Calculated properties

formula, system, method, remark, result
cleavage of the Ge–Ge bond in Ge(OH)2F-GeH3 (Ge cluster model) by F⁻ in aqueous solution, "microsolvated by 3 extra waters, 1 mol/L etchant, associative route", ωB97M-V/SMD//B3LYP-D4, this method missed its lab check, "Gibbs free energy of association of the separated reactants into the reactant complex at 25 °C 13.6 kJ mol⁻¹; ΔG‡(TS1) vs. separated reactants (Ge–O formation + H transfer, 25 °C) 109.6 kJ mol⁻¹; Gibbs free energy of the first intermediate (adduct) relative to the separated reactants at 25 °C 34.9 kJ mol⁻¹; Gibbs energy at 25 °C of the second transition state, where the germanium–fluorine bond forms, referenced to infinitely separated reactants 108.7 kJ mol⁻¹; G(INT2, adduct) − G(separated reactants) at 25 °C 58.7 kJ mol⁻¹; Gibbs energy of the third transition state relative to the separated reactants, Ge-Ge breaks, 25 °C 140.2 kJ mol⁻¹"
the aqueous cleavage of the Si-Cl bond of Si(SiH3)3-Cl (a cluster model of silicon after a halogen's etch) by water, "4 further explicit waters, in pure water, associative path", ωB97M-V/C-PCM//B3LYP-D4, this method missed its lab check, "Gibbs free energy of association of the separated reactants into the reactant complex at 25 °C 27.5 kJ mol⁻¹; Gibbs free energy of the first transition state (Si-O bond formation) relative to the separated reactants at 25 °C 35.0 kJ mol⁻¹; G_rel of the intermediate (adduct, 25 °C, separated reactants as reference) 22.7 kJ mol⁻¹; Gibbs free energy ΔG at 25 °C of the second transition state, in which the Si–Cl bond breaks and H is transferred, referenced to infinitely separated reactants 26.7 kJ mol⁻¹; Gibbs free energy change from the separated reactants to the product complex at 25 °C 16.3 kJ mol⁻¹"
Ge–O bond cleavage in Ge(SiH3)3-OH (a cluster model of SiGe) by HF2⁻ in aqueous solution, "microsolvated by 3 extra waters, 1 mol/L etchant, associative route", LC-ωPBE-D3(BJ)/SMD//B3LYP-D4, this method missed its lab check, "Gibbs free energy of association of the separated reactants into the reactant complex at 25 °C 22.2 kJ mol⁻¹; free energy of TS1 with respect to the isolated reactants at 25 °C (Ge–F formation with 2 H transfers) 47.2 kJ mol⁻¹; G_rel of the intermediate (adduct, 25 °C, separated reactants as reference) 26.6 kJ mol⁻¹; Gibbs free energy change from the separated reactants to the product complex at 25 °C 3.5 kJ mol⁻¹"
"wet-etch cleavage of the B–N linkage in B(NH2)2–NHB(NH2)2 by F⁻ in aqueous solution, a cluster model for boron nitride", "microsolvated by 3 extra waters, 1 mol/L etchant, associative route", PBE0-D3(BJ)/SMD//B3LYP-D4, this method missed its lab check, "Gibbs free energy of association of the separated reactants into the reactant complex at 25 °C 29.9 kJ mol⁻¹; Gibbs free energy of the first transition state (B-F bond formation) relative to the separated reactants at 25 °C 100.5 kJ mol⁻¹; Gibbs free energy of the first intermediate (adduct) relative to the separated reactants at 25 °C 78.3 kJ mol⁻¹; ΔG‡(TS2, H transfer) measured from the separated reactants at 25 °C 95.6 kJ mol⁻¹; G(INT2, adduct) − G(separated reactants) at 25 °C 97.9 kJ mol⁻¹; Gibbs energy ΔG of the B–N bond-breaking transition state TS3 at 25 °C referenced to infinitely separated reactants 118.4 kJ mol⁻¹"
Si–O bond cleavage in SiF3-OSiH3 (a cluster model of SiO2) by HF in aqueous solution, "no extra explicit H2O, [etchant] = 1 M, associative mechanism", PBE0-D3(BJ)/SMD//B3LYP-D4, this method missed its lab check, "Gibbs free energy of association of the separated reactants into the reactant complex at 25 °C 16.2 kJ mol⁻¹; ΔG‡(TS1) vs. separated reactants (Si–F formation + H transfer, 25 °C) 101.4 kJ mol⁻¹; G_rel of the intermediate (adduct, 25 °C, separated reactants as reference) 21.1 kJ mol⁻¹; Gibbs free energy change from the separated reactants to the product complex at 25 °C 19.4 kJ mol⁻¹"
acid attack by aqueous H3O⁺ on Si(OH)3-OH that hydrolyzes its Si-O bond, "etchant 1 mol dm⁻³, 1 additional explicit solvent water, associative mechanism", DLPNO-CCSD(T)/CBS//B3LYP-D4 plus ωB97M-V/SMD solvation, "this method missed its lab check; with so few waters the separated reactants lie too high, so the etchant seems too reactive", "Gibbs free energy of association of the separated reactants into the reactant complex at 25 °C 22.5 kJ mol⁻¹; G_rel of the intermediate (adduct, 25 °C, separated reactants as reference) 56.5 kJ mol⁻¹; Gibbs free energy change from the separated reactants to the product complex at 25 °C 22.5 kJ mol⁻¹"
Si–Ge bond cleavage in Si(GeH3)(SiH3)(OH)-GeH3 (a cluster model of SiGe) by HF in aqueous solution, "microsolvated by 3 extra waters, 1 mol/L etchant, associative route", r2SCAN-D4/SMD//B3LYP-D4, this method missed its lab check, "Gibbs free energy of association of the separated reactants into the reactant complex at 25 °C 15.6 kJ mol⁻¹; Gibbs free energy of the first intermediate (adduct) relative to the separated reactants at 25 °C 50.5 kJ mol⁻¹; ΔG(isolated reactants → transition state 2) for cleavage of the Si–Ge bond at 25 °C 72.6 kJ mol⁻¹; Gibbs free energy change at 25 °C from the separated reactants to the second intermediate, with the bond broken and a new group bonded to the central atom 52.8 kJ mol⁻¹; free energy of the third transition state (2 hydrogen transfers) relative to the isolated reactants at 25 °C 47.8 kJ mol⁻¹; Gibbs free energy change from the separated reactants to the product complex at 25 °C -62.4 kJ mol⁻¹"
splitting of Ge(OH)3-OSiH3 (model cluster for the oxide of SiGe) at its Ge–O bond with OH⁻ as the etchant in aqueous medium, "microsolvated by 6 extra waters, 1 mol/L etchant, associative route", LC-ωPBE-D3(BJ)/SMD//B3LYP-D4, this method missed its lab check, "Gibbs free energy of association of the separated reactants into the reactant complex at 25 °C -13.4 kJ mol⁻¹; Gibbs free energy of the first transition state (Ge-O bond formation) relative to the separated reactants at 25 °C 18.1 kJ mol⁻¹; Gibbs free energy of the first intermediate (adduct) relative to the separated reactants at 25 °C 14.8 kJ mol⁻¹; G(INT2, adduct) − G(separated reactants) at 25 °C -20.9 kJ mol⁻¹; Gibbs energy ΔG of the Ge–O bond-breaking transition state TS3 at 25 °C referenced to infinitely separated reactants 9.7 kJ mol⁻¹; Gibbs free energy change from the separated reactants to the product complex at 25 °C -13.3 kJ mol⁻¹"
Si–O bond cleavage in Si(OH)3-OSi(OH)3 (a cluster model of SiO2) by H3PO4 in aqueous solution, "no extra explicit H2O, [etchant] = 1 M, associative mechanism", r2SCAN-D4/SMD//B3LYP-D4, this method missed its lab check, "Gibbs free energy of association of the separated reactants into the reactant complex at 25 °C -12.0 kJ mol⁻¹; ΔG‡(TS1) vs. separated reactants (Si–O formation + H transfer, 25 °C) 68.7 kJ mol⁻¹; G_rel of the intermediate (adduct, 25 °C, separated reactants as reference) 63.5 kJ mol⁻¹; Gibbs free energy change from the separated reactants to the product complex at 25 °C 14.2 kJ mol⁻¹"
H3O⁺-assisted hydrolysis of In(OH)2(H2O)–AsH2 (a cluster mimicking InAs) at the In–As bond in water, "microsolvated with 1 extra H2O, 1 mol·L⁻¹ etchant, hydrolysis mechanism", ωB97M-V/C-PCM//B3LYP-D4, "this method missed its lab check; includes the metal's uptake of water; the metal may hold too few waters; with so few waters the separated reactants lie too high, so the etchant seems too reactive", "Gibbs free energy of association of the separated reactants into the reactant complex at 25 °C -81.4 kJ mol⁻¹; ΔG(TS1) relative to reactants at infinite separation, 3 H transfers, 25 °C 60.7 kJ mol⁻¹; free energy of the intermediate with respect to the isolated reactants at 25 °C (bond unbroken, no new group on the metal center except water) 0.5 kJ mol⁻¹; Gibbs free energy change from the separated reactants to the product complex at 25 °C 9.1 kJ mol⁻¹"
"the aqueous cleavage of the Si-Ge bond of Si(OH)2-Ge on an edge of a ten-atom cage cut from silicon and capped with H, as on a (100) face, with Si elsewhere (a cluster model of SiGe) by OH⁻", "3 further explicit waters, etchant at 1 mol/L, associative path", LC-ωPBE-D3(BJ)/SMD//B3LYP-D4, this method missed its lab check, "Gibbs free energy of association of the separated reactants into the reactant complex at 25 °C -20.4 kJ mol⁻¹; Gibbs free energy of the first transition state (Si-O bond formation) relative to the separated reactants at 25 °C 45.9 kJ mol⁻¹; Gibbs free energy of the first intermediate (adduct) relative to the separated reactants at 25 °C 8.5 kJ mol⁻¹; Gibbs free energy change at 25 °C from the separated reactants to the second intermediate, with the bond broken and a new group bonded to the central atom -31.3 kJ mol⁻¹; Gibbs energy ΔG of transition state 3 (hydrogen transfer step) with respect to infinitely separated reactants at 25 °C -10.3 kJ mol⁻¹; Gibbs free energy change from the separated reactants to the product complex at 25 °C -79.7 kJ mol⁻¹"
the aqueous cleavage of the Si-N bond of Si(NH2)2(OH)-NHSiH3 (a cluster model of silicon nitride) by F⁻, "1 further explicit water, etchant at 1 mol/L, associative path", LC-ωPBE-D3(BJ)/SMD//B3LYP-D4, "this method missed its lab check; with so few waters the separated reactants lie too high, so the etchant seems too reactive", "Gibbs free energy of association of the separated reactants into the reactant complex at 25 °C 1.4 kJ mol⁻¹; Gibbs free energy of the first transition state (Si-F bond formation) relative to the separated reactants at 25 °C 34.0 kJ mol⁻¹; Gibbs free energy of the first intermediate (adduct) relative to the separated reactants at 25 °C 16.1 kJ mol⁻¹; ΔG‡(TS2, H transfer) measured from the separated reactants at 25 °C 50.4 kJ mol⁻¹; G(INT2, adduct) − G(separated reactants) at 25 °C 52.5 kJ mol⁻¹; Gibbs free energy change from the separated reactants to the product complex at 25 °C 2.3 kJ mol⁻¹"
aqueous cleavage of the In-O bond of [In(OH)3-OSi(OH)3]⁻ (a cluster model of a silicate of In) by H2O2 (keeping its O-O bond), "3 additional explicit water molecules, 1 M etchant, pathway in which the metal first binds the incoming group", ωB97M-V/C-PCM//B3LYP-D4, "this method missed its lab check; includes the metal's uptake of water; the metal may hold too few waters; forms with a further bridge, which can be much lower, were left out", "Gibbs free energy of association of the separated reactants into the reactant complex at 25 °C -21.8 kJ mol⁻¹; Gibbs free energy of the first transition state (In-O bond formation) relative to the separated reactants at 25 °C -12.7 kJ mol⁻¹; relative Gibbs energy of intermediate 1 (bond intact, new group other than H2O on the metal center, 25 °C, separated reactants = 0) -19.8 kJ mol⁻¹; Gibbs energy ΔG at 25 °C of transition state 2 (2 hydrogen transfers) referenced to infinitely separated reactants 6.9 kJ mol⁻¹; Gibbs free energy of the second intermediate (bond intact, new non-water ligand on the metal) relative to the separated reactants at 25 °C -1.6 kJ mol⁻¹"
aqueous cleavage of the Si-B bond of SiH2(OH)-BH3⁻ (a cluster model of boron-doped silicon) by acid hydrolysis with H3O⁺, "explicit solvation by 3 extra waters, 1 molar etchant, direct channel, not via an adduct", PBE0-D3(BJ)/SMD//B3LYP-D4, "this method missed its lab check; probably too high, as the hydronium must stay beside the bond", "Gibbs free energy of association of the separated reactants into the reactant complex at 25 °C 11.6 kJ mol⁻¹; Gibbs free energy of the first transition state (H transfer) relative to the separated reactants at 25 °C 63.2 kJ mol⁻¹; Gibbs free energy of the intermediate (bond intact) relative to the separated reactants at 25 °C 3.1 kJ mol⁻¹; ΔG(TS2) relative to separated reactants at 25 °C, Si–O forms and Si–B breaks 20.4 kJ mol⁻¹; Gibbs free energy change from the separated reactants to the product complex at 25 °C -56.0 kJ mol⁻¹"
"the aqueous cleavage of the Si-Si bond of Si(OH)2-Si on an edge of a ten-atom cage cut from silicon and capped with H, as on a (100) face (a cluster model of silicon) by HF2⁻ with NH4⁺", "3 further explicit waters, etchant at 1 mol/L, its parts already together, associative path", ωB97M-V/SMD//B3LYP-D4, this method missed its lab check, "Gibbs free energy of association of the separated reactants into the reactant complex at 25 °C 11.3 kJ mol⁻¹; Gibbs free energy of the first transition state (Si-F bond formation) relative to the separated reactants at 25 °C 48.4 kJ mol⁻¹; Gibbs free energy of the first intermediate (adduct) relative to the separated reactants at 25 °C 40.4 kJ mol⁻¹; ΔG_TS2 (Si-Si breaking, T = 25 °C, relative to the free reactants) 44.0 kJ mol⁻¹; Gibbs free energy change at 25 °C from the separated reactants to the second intermediate, with the bond broken and a new group bonded to the central atom 27.6 kJ mol⁻¹; free energy of the third transition state (3 hydrogen transfers) relative to the isolated reactants at 25 °C 36.7 kJ mol⁻¹"
"the aqueous oxidation of the Ge-Si bond of Ge(OH)-Si at a corner of a ten-atom cage cut from silicon and capped with H, as on a (111) face, with Si elsewhere (a cluster model of SiGe) by H2O2", "3 further explicit waters, etchant at 1 mol/L, multistep oxidation", r2SCAN-D4/SMD//B3LYP-D4, this method missed its lab check, "Gibbs free energy of association of the separated reactants into the reactant complex at 25 °C 16.9 kJ mol⁻¹; free energy of TS1 with respect to the isolated reactants at 25 °C (Si–O formation with 3 H transfers) 57.6 kJ mol⁻¹; free energy of INT1 (bond still intact) relative to isolated reactants at 25 °C 56.4 kJ mol⁻¹; ΔG(isolated reactants → transition state 2) for cleavage of the Ge–Si bond at 25 °C 74.1 kJ mol⁻¹; Gibbs free energy of the second intermediate (bond cleaved, nothing in its place) relative to the separated reactants at 25 °C 58.5 kJ mol⁻¹; Gibbs energy of the third transition state relative to the separated reactants (Ge-O forms, O-O breaks and 2 H transfers, 25 °C) 58.4 kJ/mol"
Ge-H bond cleavage of cluster Ge(GeH3)3-H (Ge model) by OH⁻(aq) with N(CH3)4⁺(aq), "3 more waters included explicitly, 1 mol dm⁻³ etchant with its components already associated, proceeds directly with no adduct", ωB97M-V/C-PCM//B3LYP-D4, this method missed its lab check, "Gibbs free energy of association of the separated reactants into the reactant complex at 25 °C 36.0 kJ mol⁻¹; Gibbs free energy change from the separated reactants to the bond-cleaved intermediate bearing a new group on the central atom at 25 °C 110.9 kJ mol⁻¹; ΔG‡(TS2, H transfer) measured from the separated reactants at 25 °C 112.0 kJ mol⁻¹; Gibbs free energy change from the separated reactants to the product complex at 25 °C 16.7 kJ mol⁻¹"
the aqueous cleavage of the Al-N bond of Al(NH2)2(NH3)-NHAl(NH2)2(NH3) (a cluster model of AlN) by OH⁻, "3 further explicit waters, etchant at 1 mol/L, hydrolysis", ωB97M-V/SMD//B3LYP-D4, "this method missed its lab check; a structure keeps a stray imaginary mode; includes the metal's uptake of water; the metal may hold too few waters; forms with a further bridge, which can be much lower, were left out", Gibbs free energy of association of the separated reactants into the reactant complex at 25 °C -128.1 kJ mol⁻¹
Si-O bond-breaking step in wet etching of low-k SiCOH (modeled by the Si(CH3)(OH)2-OSiH3 cluster) by HF in water, "microsolvated by 2 extra waters, 1 mol/L etchant, associative route", LC-ωPBE-D3(BJ)/SMD//B3LYP-D4, this method missed its lab check, "Gibbs free energy of association of the separated reactants into the reactant complex at 25 °C 20.8 kJ mol⁻¹; free energy of TS1 with respect to the isolated reactants at 25 °C (Si–F formation with 2 H transfers) 73.4 kJ mol⁻¹; Gibbs free energy of the first intermediate (adduct) relative to the separated reactants at 25 °C 68.8 kJ mol⁻¹; Gibbs energy ΔG at 25 °C of transition state 2 (2 hydrogen transfers) referenced to infinitely separated reactants 69.5 kJ mol⁻¹; G(INT2, adduct) − G(separated reactants) at 25 °C 50.4 kJ mol⁻¹; Gibbs free energy change from the separated reactants to the product complex at 25 °C 17.6 kJ mol⁻¹"
aqueous oxidation of the Si-H bond of SiH2(CH3)-H (a cluster model of hydrogen-rich SiC or SiCO) by peracetic acid, "stepwise oxidative pathway, 1 M etchant, 3 added explicit waters", r2SCAN-D4/SMD//B3LYP-D4, this method missed its lab check, "Gibbs free energy of association of the separated reactants into the reactant complex at 25 °C 21.3 kJ mol⁻¹; Gibbs free energy of the first transition state (Si-O bond formation) relative to the separated reactants at 25 °C 118.5 kJ mol⁻¹; G_rel of the intermediate (adduct, 25 °C, separated reactants as reference) 105.8 kJ mol⁻¹; G_rel of TS2 (H–O formation + Si–H scission + O–O scission + H transfer, 25 °C, zero at isolated reactants) 100.6 kJ mol⁻¹; Gibbs free energy change from the separated reactants to the product complex at 25 °C -403.0 kJ mol⁻¹"
"aqueous-phase rupture of the Mo–N linkage in MoO2(OH)-NHMoO2OH, a molecular model of surface-oxidised molybdenum nitride, by HF together with H3O⁺", "with 3 extra waters treated explicitly, 1 mol L⁻¹ preassembled etchant, metal first coordinates the incoming group", LC-ωPBE-D3(BJ)/SMD//B3LYP-D4, "this method missed its lab check; includes the metal's uptake of water; the metal may hold too few waters; forms with a further bridge, which can be much lower, were left out", "Gibbs free energy of association of the separated reactants into the reactant complex at 25 °C -21.1 kJ mol⁻¹; ΔG‡(TS1) vs. separated reactants (Mo–F formation + H transfer, 25 °C) 6.1 kJ mol⁻¹; intermediate free energy referenced to the free reactants (bond not yet broken, entering group other than water bonded to the metal, 25 °C) -55.2 kJ mol⁻¹; ΔG(isolated reactants → transition state 2) for cleavage of the Mo–N bond at 25 °C -16.9 kJ mol⁻¹; Gibbs free energy change from the separated reactants to the product complex at 25 °C -110.6 kJ mol⁻¹"
the aqueous cleavage of the V-O bond of VO(OH)2-OVO(OH)2 (a cluster model of V2O5) by acid hydrolysis with H3O⁺, "3 further explicit waters, etchant at 1 mol/L, hydrolysis", ωB97M-V/SMD//B3LYP-D4, "this method missed its lab check; includes the metal's uptake of water; the metal may hold too few waters; forms with a further bridge, which can be much lower, were left out", Gibbs free energy of association of the separated reactants into the reactant complex at 25 °C 41.5 kJ mol⁻¹
Ga–O bond cleavage in GaF2(H2O)-OGa(OH)2(H2O) (a cluster model of Ga2O3) by H3PO4 in aqueous solution, "3 additional explicit water molecules, 1 M etchant, pathway in which the metal first binds the incoming group", LC-ωPBE-D3(BJ)/SMD//B3LYP-D4, "this method missed its lab check; includes the metal's uptake of water; the metal may hold too few waters; forms with a further bridge, which can be much lower, were left out", "Gibbs free energy of association of the separated reactants into the reactant complex at 25 °C -32.9 kJ mol⁻¹; Gibbs free energy of the first transition state (Ga-O bond formation) relative to the separated reactants at 25 °C -5.1 kJ mol⁻¹; intermediate free energy referenced to the free reactants (bond not yet broken, entering group other than water bonded to the metal, 25 °C) -48.5 kJ mol⁻¹; ΔG(isolated reactants → transition state 2) for cleavage of the Ga–O bond at 25 °C -16.1 kJ mol⁻¹; Gibbs free energy change from the separated reactants to the product complex at 25 °C -43.1 kJ mol⁻¹"
acidic B–O hydrolysis by H3O⁺(aq) in borosilicate glass modeled as the B(OH)2–OSi(OH)3 cluster, "microsolvated by 4 extra waters, 1 mol/L etchant, associative route", r2SCAN-D4/SMD//B3LYP-D4, "this method missed its lab check; probably too high, as the hydronium must stay beside the bond", "Gibbs free energy of association of the separated reactants into the reactant complex at 25 °C 19.6 kJ mol⁻¹; Gibbs free energy of the first transition state (B-O bond formation) relative to the separated reactants at 25 °C 51.9 kJ mol⁻¹; Gibbs free energy of the first intermediate (adduct) relative to the separated reactants at 25 °C 39.0 kJ mol⁻¹; G(INT2, adduct) − G(separated reactants) at 25 °C 54.8 kJ mol⁻¹; free energy of the third transition state (B-O bond breaking with hydrogen transfer) with respect to the isolated reactants at 25 °C 56.6 kJ mol⁻¹; Gibbs free energy change from the separated reactants to the product complex at 25 °C 22.1 kJ mol⁻¹"